DFT results

Calculations on the initial uptake of MoCl5 after the inhibitor C6H6 (100 Pa; a layer with a one-molecule gap in each cell wherever it stays) on bare Mo(110) versus amorphous Si3N4 with 4.3 NH2 and 4.3 NH per nm² (precursor at 10 Pa) with transition-state theory on rev-vdW-DF2//r2SCAN+rVV10 (no better than guessing on published processes) (remark: this method missed its lab check on sticking probabilities; first steps on ideal surfaces, not a film's selectivity; one patch of a glass that a learned potential made; the limits are for a further step that takes 1 s or no time; the slab has a lower form; this approach missed its lab check on selectivity; uptake on Mo(110) may be too high; uptake on Si3N4 may be too high) yield a lower limit of log10 of the uptake rate on Mo(110) over that on Si3N4 (550 °C) of 0.4 and a upper limit of log10 of the uptake rate on Mo(110) over that on Si3N4 (550 °C) of 1.4.